First-principles data

Ba2Ag5BiS6 (space group C2/m), Se substituting for S (next to 1 Ag, 3 Ba and 2 Bi), 1 in 18; AM05 (remark: doubtful: it includes the strain energy of another functional's geometry); substitution energy 0.0 eV
La₉AlSn₂ (space group P4/mmm, #123), Bi-for-Sn substitution (Bi_{Sn}), sublattice concentration 1/4; PBEsol; substitution energy -0.1 eV
La₉In₃N₂ (space group P-3m1, #164), S-for-N substitution (S_{N}), sublattice concentration 1/4; r2SCAN+D4; substitution energy -0.3 eV
monoclinic ferric arsenate (space group P2₁/c, #14), Ti-for-Fe substitution (Ti_{Fe}), sublattice concentration 1/8; PBEsol (remark: not the ground state); substitution energy -5.6 eV
CuSnBi (space group F-43m, #216), In-for-Sn substitution (In_{Sn}), sublattice concentration 1/8; r2SCAN+SOC (remark: doubtful); substitution energy -0.4 eV
Cd₂Hg₃ZnS₆ (space group P3m1, #156), As-for-S substitution (As_{S}) (site 5 of 6), sublattice concentration 1/24; SevenNet-0 (machine-learned potential); substitution energy 1.4 eV
3R-copper indium oxide, Br-for-O substitution (Br_{O}), sublattice concentration 1/14; LAK (remark: doubtful: it includes the strain energy of another functional's geometry); substitution energy 4.3 eV
RuFeIr₆ (space group P4/mmm, #123), Co-for-Fe substitution (Co_{Fe}), sublattice concentration 1/4; PBEsol (remark: doubtful); substitution energy 0.1 eV
RuCuAl2 (space group Fm-3m), Ge substituting for Al, 1 in 16; PBEsol; substitution energy 1.1 eV
K₈Na₃Tl₁₃ (space group R-3m, #166), Cs-for-K substitution (Cs_{K}) (12-fold site), sublattice concentration 1/8; optB88-vdW (remark: doubtful: it includes the strain energy of another functional's geometry); substitution energy 0.2 eV
B5P3AsSb (space group R3m), Ge substituting for P (site 3 of 3), 1 in 12; SCAN+rVV10 (remark: doubtful: it includes the strain energy of another functional's geometry); substitution energy 1.6 eV
tetrataenite (NiFe), In-for-Fe substitution (In_{Fe}), sublattice concentration 1/16; MACE-MPA-0 (machine-learned potential); substitution energy 0.7 eV
CaYS2 (space group P63/mmc), Sr substituting for Ca, 1 in 8; r2SCAN; substitution energy 0.0 eV
La₂PdGe₂ (space group C2/m, #12), Pt-for-Pd substitution (Pt_{Pd}), sublattice concentration 1/6; r2SCAN; substitution energy -0.5 eV
Y₃Au₂Al₃ (space group P31m, #157), Ni-for-Au substitution (Ni_{Au}), sublattice concentration 1/6; PBEsol; substitution energy 0.8 eV
SnGe₅Si₂ (space group Amm2, #38), C-for-Si substitution (C_{Si}), sublattice concentration 1/8; OFR2 (remark: doubtful: it includes the strain energy of another functional's geometry); substitution energy 2.0 eV
Mg₂ScPd (space group Cmcm, #63), Ti-for-Sc substitution (Ti_{Sc}), sublattice concentration 1/6; HSE06; substitution energy 1.4 eV
LiRaAgAs₂ (space group I-4m2, #119), S-for-As substitution (S_{As}), sublattice concentration 1/10; SOGGA11; substitution energy -0.6 eV
Y₂Pd₃ZnSi₄ (space group P-4m2, #115), Ag-for-Pd substitution (Ag_{Pd}) (4-fold site), sublattice concentration 1/12; r2SCAN; substitution energy 1.5 eV
CsCl-type RhIn (space group Pm-3m), Pb substituting for In, 1 in 16; mBEEF (remark: doubtful: it includes the strain energy of another functional's geometry); substitution energy 1.5 eV
Hf₃Zr₃FeBi₂ (space group P31m, #157), Na-for-Zr substitution (Na_{Zr}), sublattice concentration 1/9; PET-OMat-S (machine-learned potential); substitution energy 1.2 eV
stannite Cu2HgGeS4 (space group I-42m), V substituting for Hg, 1 in 5; r2SCAN+D3(BJ)-ATM (remark: doubtful: the run may have ended in a false, metastable or unconverged electronic or spin state); substitution energy -0.9 eV
Sr2ZnGa3Al4 (space group P-4m2), Cd substituting for Ga (4-fold site), 1 in 12; optB86b-vdW (remark: doubtful: it includes the strain energy of another functional's geometry); substitution energy 0.4 eV
BeZnGe₂N₄ (space group I-4, #82), Sn-for-Ge substitution (Sn_{Ge}) (site 2 of 2), sublattice concentration 1/10; MACE-MPA-0 (machine-learned potential); substitution energy 0.9 eV